{"compound": "tetragonal barium titanate", "method": "r2SCAN", "maximum electronic contribution to the Pockels coefficient [pm/V]": 2.10}
{"compound": "Ba3GeO4", "space_group": "Pmn21", "method": "r2SCAN", "maximum electronic contribution to the Pockels coefficient [pm/V]": 0.57}
{"compound": "rhombohedral ordered Ba0.5Sr1.5CaMoO6", "space_group": "R3m, rhombohedral", "method": "r2SCAN", "maximum electronic contribution to the Pockels coefficient [pm/V]": 0.51}
{"compound": "trigonal NaDy(SO4)2·H2O", "space_group": "P3_121, trigonal", "method": "r2SCAN", "maximum electronic contribution to the Pockels coefficient [pm/V]": 0.01}
{"compound": "rhombohedral silver gallium oxide", "space_group": "R3m, rhombohedral", "method": "r2SCAN", "maximum electronic contribution to the Pockels coefficient [pm/V]": 3.58}
{"compound": "trigonal NaLa(SO4)2·H2O", "space_group": "P3_121, trigonal", "method": "r2SCAN", "maximum electronic contribution to the Pockels coefficient [pm/V]": 0.01}
{"compound": "rhombohedral SrNa4Si3O9", "space_group": "R32, rhombohedral", "method": "r2SCAN", "maximum electronic contribution to the Pockels coefficient [pm/V]": 0.05}
{"compound": "hexagonal ordered Ba0.5Sr0.5NiO3", "space_group": "P-6m2, hexagonal", "method": "r²SCAN and r²SCAN+U", "maximum electronic contribution to the Pockels coefficient [pm/V]": 0.09}
{"compound": "tetragonal TiAg4S4", "space_group": "I-42m, tetragonal", "method": "r2SCAN", "maximum electronic contribution to the Pockels coefficient [pm/V]": 4.67}
{"compound": "orthorhombic Sc3SbO7", "space_group": "C222_1, orthorhombic", "method": "r2SCAN", "maximum electronic contribution to the Pockels coefficient [pm/V]": 0.01}
{"compound": "RbLi(BH4)2", "space_group": "Cmc21", "method": "r2SCAN", "maximum electronic contribution to the Pockels coefficient [pm/V]": 0.14}
{"compound": "tetragonal ordered BaHf0.25Ti0.75O3", "space_group": "I4mm, tetragonal", "method": "r2SCAN", "maximum electronic contribution to the Pockels coefficient [pm/V]": 1.13}
{"compound": "Ba4SnS5", "space_group": "I4", "method": "r²SCAN and r²SCAN+rVV10", "maximum electronic contribution to the Pockels coefficient [pm/V]": 0.99}
{"compound": "SrAu2F12", "space_group": "P-4m2", "method": "r²SCAN and r²SCAN+rVV10", "maximum electronic contribution to the Pockels coefficient [pm/V]": 0.35}
{"compound": "monoclinic KBS4O12Cl4", "space_group": "Cc, monoclinic", "method": "r2SCAN", "maximum electronic contribution to the Pockels coefficient [pm/V]": 0.28}
{"compound": "tetragonal MoTiMgO6", "space_group": "P4_2nm, tetragonal", "method": "r2SCAN", "maximum electronic contribution to the Pockels coefficient [pm/V]": 0.98}